{"formula": "reaction Ir(EtCp)(cod)* → Ir(cyclo[CCH2CH2CHCHCH2CH2CH])(EtCp)* + H* on Ir(111)", "case": "cod: 1,5-cyclooctadiene", "xc": "RPBE//rev-vdW-DF2", "ETS relative to the gas-phase reactant [eV]": 1.32}
{"formula": "reaction Mo((CH3)3CN)2(N(CH3)2)2* → Mo((CH3)3CN)(N(CH3)2)2* + (CH3)3CN* on Mo(110) precovered with 1.1 (CH3)3CN per nm²", "case": "1.75 nm² cell", "xc": "optB88-vdW//rev-vdW-DF2", "remark": "the same calculation in rev-vdW-DF2 missed its lab check on clean surfaces' barriers; only an estimate, as no saddle converged", "ETS relative to the gas-phase reactant [eV]": -3.77, "change in apparent activation energy relative to the clean surface, both measured from the gas phase [eV]": 0.48}
{"formula": "reaction Ru(tmm)(CO)3* → Ru(tmm)(CO)2* + CO* on Ru(0001) precovered with 3.1 tmm per nm²", "case": "1.59 nm² cell, tmm: trimethylenemethane", "xc": "RPBE//rev-vdW-DF2", "remark": "getting through the layer probably has a higher barrier", "ETS relative to the gas-phase reactant [eV]": 4.02}
{"formula": "the reaction RhCp(CO)2* → RhCp(CO)* + CO* on Rh(111) precovered with 1.3 (Cp) per nm²", "case": "1.57 nm² cell", "xc": "rev-vdW-DF2", "remark": "this method missed its lab check on clean surfaces' barriers", "ETS relative to the gas-phase reactant [eV]": -3.12}
{"formula": "reaction Al(C2H5)2(EtCp)* → Al(C2H5)(EtCp)* + C2H5* on Al/Ni-terminated NiAl(110)", "xc": "r2SCAN+rVV10//rev-vdW-DF2", "remark": "the same calculation in rev-vdW-DF2 missed its lab check; the path may not begin at the reactant's pose", "ETS relative to the gas-phase reactant [eV]": -1.31}
{"formula": "reaction HBr* → Br* + H* on Si-terminated C54-TiSi2(111) precovered with 8.8 Br per nm²", "case": "1.36 nm² cell", "xc": "r2SCAN+rVV10//rev-vdW-DF2", "remark": "the same calculation in rev-vdW-DF2 missed its lab check on clean surfaces' barriers; the layer has a lower arrangement that the search missed; the surface itself rearranges; the layer rearranges into a higher form than its reference, and a lower one may exist; the search may have missed a lower arrangement of the layer; may include a further rebuilding of the surface; the layer is metastable", "ETS relative to the gas-phase reactant [eV]": 0.88}
{"formula": "Al(CH₃)₂Cl(ads) → Al(CH₃)Cl(ads) + CH₃(ads) on θ-CuAl₂(001) (Al termination, CH₃ precoverage 6.8 nm⁻²)", "case": "1.46 nm² cell", "xc": "RPBE//rev-vdW-DF2", "remark": "the surface itself rearranges; the layer rearranges into a higher form than its reference, and a lower one may exist", "ETS relative to the gas-phase reactant [eV]": 2.71}
{"formula": "the reaction Co(iPr-amd)2* → Co(iPr-amd)* + iPr-amd* on Al/Co-terminated CoAl(110)", "case": "iPr-amd: N,N'-diisopropylacetamidinate", "xc": "optB88-vdW//rev-vdW-DF2", "remark": "the same calculation in rev-vdW-DF2 missed its lab check; the saddle has no imaginary mode on a rigid slab; the program warned about an electronic state; DFT didn't follow the whole path", "ETS relative to the gas-phase reactant [eV]": -2.15}